Crystal, System, Functional, Remark, Result
"amorphous mixed oxide of indium, gallium and zinc in the atomic proportions 2:1:3", "O atom (bonded to 1 In and 2 Ga; 3.40 Å from the defect) at an O vacancy (charge 0; the missing O was bonded to 3 In; nearest metals In at 1.9 Å, In at 2.0 Å, In at 2.6 Å, Ga at 2.7 Å and Ga at 3.2 Å)", LAK on r2SCAN geometries, such values missed their lab check; a learned potential made the glass, quadrupole coupling C_Q of ¹⁷O 3.78 MHz
"amorphous mixed oxide of indium, gallium and zinc in the atomic proportions 3:1:1", "O atom (bonded to 3 In and 1 Ga; 3.66 Å from the defect) (the higher in coupling of 2 such) at an O vacancy (charge +2; the missing O was bonded to 4 In; nearest metals In at 2.2 Å, In at 2.6 Å, In at 2.7 Å, In at 3.1 Å and In at 3.6 Å)", r²SCAN, such values missed their lab check; a learned potential made the glass, quadrupole coupling C_Q of ¹⁷O 2.34 MHz; field-gradient asymmetry η 0.55
amorphous-phase In2O3, "O atom (bonded to 4 In; 2.61 Å from the defect) at interstitial H (charge -1; as H on metal; nearest metals In at 2.1 Å, In at 2.2 Å, In at 2.4 Å, In at 2.5 Å and In at 3.2 Å)", r²SCAN, such values missed their lab check; a learned potential made the glass; usually not the lowest form at this charge; includes a lasting rearrangement of the glass, quadrupole coupling C_Q of ¹⁷O -2.38 MHz; field-gradient asymmetry η 0.37
amorphous gallium zinc oxide with an atomic Ga:Zn ratio of 1:5, "O atom (bonded to 4 Zn; 3.01 Å from the defect) at an O vacancy holding one H (charge +1; as H on metal; the missing O was bonded to 5 Zn; nearest metals Zn at 2.1 Å, Zn at 2.1 Å, Zn at 2.4 Å, Zn at 2.4 Å and Zn at 2.8 Å)", HSE06 on r2SCAN geometries, such values missed their lab check; a learned potential made the glass, quadrupole coupling C_Q of ¹⁷O -3.13 MHz
amorphous gallium zinc oxide with an atomic Ga:Zn ratio of 5:1, "O atom (bonded to 2 Ga and 1 Zn at 1.82 to 2.05 Å), no defects, quench #8", r²SCAN, "such values missed their lab check; a learned potential made the glass; the sign means little, as η is near 1", quadrupole coupling C_Q of ¹⁷O -4.89 MHz; field-gradient asymmetry η 0.97
amorphous gallium zinc oxide with an atomic Ga:Zn ratio of 1:1, "O atom (bonded to 2 Ga and 1 Zn at 1.84 to 1.98 Å), no defects, quench #8", HSE06 on r2SCAN geometries, such values missed their lab check; a learned potential made the glass, quadrupole coupling C_Q of ¹⁷O 5.92 MHz
amorphous indium gallium oxide with an atomic In:Ga ratio of 3:1, "O atom (bonded to 2 In and 1 Ga at 1.89 to 2.20 Å), no defects, quench #8", r²SCAN, such values missed their lab check; a learned potential made the glass, quadrupole coupling C_Q of ¹⁷O 4.87 MHz; field-gradient asymmetry η 0.70
amorphous indium zinc oxide with an atomic In:Zn ratio of 1:2, "O atom (bonded to 1 In and 2 Zn; 3.14 Å from the defect) at an O vacancy (charge 0; the missing O was bonded to 1 In and 2 Zn; nearest metals Zn at 1.6 Å, Zn at 1.6 Å, In at 1.9 Å, Zn at 3.3 Å and Zn at 3.4 Å)", HSE06 on r2SCAN geometries, such values missed their lab check; a learned potential made the glass, quadrupole coupling C_Q of ¹⁷O 5.68 MHz
"amorphous mixed oxide of indium, gallium and zinc in the atomic proportions 1:4:1", "O atom (bonded to 1 In, 1 Ga and 2 Zn; 3.69 Å from the defect) at interstitial H (charge -1; as H on metal; nearest metals Ga at 1.7 Å, Ga at 1.8 Å, Ga at 2.7 Å, Ga at 2.9 Å and Zn at 3.2 Å)", HSE06 on r2SCAN geometries, such values missed their lab check; a learned potential made the glass; usually not the lowest form at this charge, quadrupole coupling C_Q of ¹⁷O 3.17 MHz
"amorphous mixed oxide of indium, gallium and zinc in the atomic proportions 3:1:2", "O atom (bonded to 2 In and 2 Zn; 2.96 Å from the defect) at an O vacancy (charge 0; the missing O was bonded to 2 In, 1 Ga and 1 Zn; nearest metals In at 1.7 Å, Ga at 1.8 Å, In at 2.7 Å, Zn at 2.7 Å and Ga at 3.6 Å)", HSE06 on r2SCAN geometries, such values missed their lab check; a learned potential made the glass, quadrupole coupling C_Q of ¹⁷O -4.10 MHz
amorphous gallium zinc oxide with an atomic Ga:Zn ratio of 2:1, "O atom (neighbours Ga at 1.83 Å (which has 5 O), Ga at 1.92 Å (4 O), Zn at 1.99 Å (5 O); 2.48 Å from the defect) at interstitial H (charge -1; as H on metal; nearest metals Ga at 1.7 Å, Ga at 1.8 Å, Zn at 2.7 Å, Zn at 3.0 Å and Ga at 3.1 Å)", HSE06 on r2SCAN geometries, such values missed their lab check; a learned potential made the glass; usually not the lowest form at this charge, quadrupole coupling C_Q of ¹⁷O 4.84 MHz; field-gradient asymmetry η 0.32
amorphous-phase InGaZnO4, "O atom (bonded to 2 In and 2 Zn; 2.65 Å from the defect) at an O vacancy with one H 2.7 Å away (charge -1; as H on metal; the missing O was bonded to 1 In and 2 Zn; the metals nearest to the vacant site are Zn at 1.2 Å, Zn at 1.8 Å, In at 2.3 Å, Ga at 2.9 Å and Ga at 2.9 Å)", LAK on r2SCAN geometries, "such values missed their lab check; a learned potential made the glass; metals trap two of the electrons, and in HSE06 such forms are almost never as stable as charge +1", quadrupole coupling C_Q of ¹⁷O 3.37 MHz
amorphous In-Ga oxide (In:Ga = 1:2), "O atom (bonded to 1 In and 3 Ga; 3.86 Å from the defect) at an O vacancy holding two H (charge 0; as two H on metals; the missing O was bonded to 2 In and 1 Ga; nearest metals Ga at 1.9 Å, Ga at 2.7 Å, In at 2.9 Å, Ga at 3.2 Å and In at 3.3 Å)", LAK on r2SCAN geometries, such values missed their lab check; a learned potential made the glass, quadrupole coupling C_Q of ¹⁷O -2.68 MHz
amorphous indium zinc oxide with an atomic In:Zn ratio of 1:3, "O atom (bonded to 2 In and 2 Zn; 2.99 Å from the defect) at an O vacancy holding one H (charge -1; as H on metal; the missing O was bonded to 3 In and 1 Zn; nearest metals In at 1.6 Å, In at 2.0 Å, Zn at 2.3 Å, In at 2.7 Å and In at 3.6 Å)", LAK on r2SCAN geometries, "such values missed their lab check; a learned potential made the glass; it may ionize in a larger cell; metals trap two of the electrons, and in HSE06 such forms are almost never as stable as charge +1", quadrupole coupling C_Q of ¹⁷O 2.58 MHz
"amorphous mixed oxide of indium, gallium and zinc in the atomic proportions 1:1:4", "O atom (bonded to 4 Zn; 3.55 Å from the defect) at an O vacancy with one H 3.4 Å away (charge -1; as H on metal; the missing O was bonded to 1 Ga and 2 Zn; the metals nearest to the vacant site are Zn at 1.6 Å, Zn at 1.7 Å, Zn at 2.1 Å, Zn at 2.2 Å and Zn at 3.3 Å)", r²SCAN, "such values missed their lab check; a learned potential made the glass; it may ionize in a larger cell; metals trap two of the electrons, and in HSE06 such forms are almost never as stable as charge +1; includes a lasting rearrangement of the glass", quadrupole coupling C_Q of ¹⁷O 2.58 MHz; field-gradient asymmetry η 0.89
"amorphous mixed oxide of indium, gallium and zinc in the atomic proportions 2:3:1", "O atom (bonded to 1 In, 1 Ga and 1 Zn at 1.86 to 2.13 Å), no defects, quench #6", HSE06 on r2SCAN geometries, such values missed their lab check; a learned potential made the glass, quadrupole coupling C_Q of ¹⁷O -2.02 MHz
amorphous In-Ga-Zn oxide (In:Ga:Zn = 3:2:1), "O atom (bonded to 3 In and 1 Zn; 1.79 Å from the defect) at interstitial H (charge +1; as a hydroxyl; nearest metals In at 2.3 Å, In at 2.5 Å, In at 2.6 Å, Zn at 2.7 Å and In at 2.8 Å)", LAK on r2SCAN geometries, such values missed their lab check; a learned potential made the glass, quadrupole coupling C_Q of ¹⁷O 2.61 MHz
amorphous In-Zn oxide (In:Zn = 2:1), "O atom (bonded to 2 In and 1 Zn at 1.98 to 2.16 Å), defect-free, quenched sample 4", HSE06 on r2SCAN geometries, such values missed their lab check; a learned potential made the glass, quadrupole coupling C_Q of ¹⁷O 5.71 MHz
amorphous In-Zn oxide (In:Zn = 1:5), "O atom (bonded to 3 Zn; to 4 Zn without the defect; 3.89 Å from the defect) at interstitial H (charge +1; as a hydroxyl; nearest metals Zn at 2.2 Å, Zn at 2.3 Å, Zn at 2.4 Å, Zn at 2.5 Å and Zn at 2.6 Å)", r²SCAN, such values missed their lab check; a learned potential made the glass, quadrupole coupling C_Q of ¹⁷O 3.25 MHz; field-gradient asymmetry η 0.70
"amorphous mixed oxide of indium, gallium and zinc in the atomic proportions 1:3:2", "O atom (bonded to 2 In and 2 Ga; 3.88 Å from the defect) at an O vacancy (charge +2; the missing O was bonded to 2 Ga and 1 Zn; nearest metals Ga at 2.0 Å, Zn at 2.2 Å, Ga at 2.2 Å, Ga at 2.9 Å and Ga at 2.9 Å)", LAK on r2SCAN geometries, such values missed their lab check; a learned potential made the glass, quadrupole coupling C_Q of ¹⁷O -2.56 MHz
"amorphous mixed oxide of indium, gallium and zinc in the atomic proportions 10:1:1", "O atom (bonded to 3 In and 1 Zn at 2.01 to 2.18 Å), no defects, quench #7", r²SCAN, "such values missed their lab check; a learned potential made the glass; the sign means little, as η is near 1", quadrupole coupling C_Q of ¹⁷O 2.53 MHz; field-gradient asymmetry η 0.94
"amorphous mixed oxide of indium, gallium and zinc in the atomic proportions 2:1:2", "O atom (bonded to 1 In, 1 Ga and 1 Zn; 3.01 Å from the defect) at interstitial H (charge -1; as a hydroxyl; nearest metals Ga at 2.3 Å, Ga at 2.5 Å, Ga at 2.6 Å, Zn at 2.6 Å and In at 2.6 Å)", HSE06 on r2SCAN geometries, "such values missed their lab check; a learned potential made the glass; metals trap two of the electrons, and in HSE06 such forms are almost never as stable as charge +1; includes a lasting rearrangement of the glass", quadrupole coupling C_Q of ¹⁷O 4.28 MHz
amorphous gallium zinc oxide with an atomic Ga:Zn ratio of 1:2, "O atom (bonded to 1 Ga and 3 Zn at 1.88 to 2.17 Å), no defects, quench #3", HSE06 on r2SCAN geometries, such values missed their lab check; a learned potential made the glass, quadrupole coupling C_Q of ¹⁷O 5.09 MHz
"amorphous mixed oxide of indium, gallium and zinc in the atomic proportions 1:3:6", "O atom (bonded to 1 In, 1 Ga and 1 Zn; 1.97 Å from the defect) at interstitial H (charge +1; as a hydroxyl; nearest metals Zn at 2.4 Å, Zn at 2.4 Å, Zn at 2.6 Å, Ga at 2.8 Å and Zn at 2.8 Å)", LAK on r2SCAN geometries, such values missed their lab check; a learned potential made the glass; includes a lasting rearrangement of the glass, quadrupole coupling C_Q of ¹⁷O 3.18 MHz